Simulation summary

| formula | case | theory | average Ni–N(NH₃) bond distance [angstrom] | number of H-bonds donated to outer-shell waters | number of H-bonds accepted by the solute from the outer waters |
|---|---|---|---|---|---|
| aqueous [Ni(NH3)6]²⁺ | octahedral, triplet | B3LYP-D4/C-PCM with 12 explicit outer waters | 2.158 | 8 | 0.00 |